rev-vdW-DF2 predicts that C6H6(ads) on Ru(0001) has a shortest bond from adsorbate C to surface Ru of 2.15 Å and a C-C bond length within the adsorbate of 1.44 Å.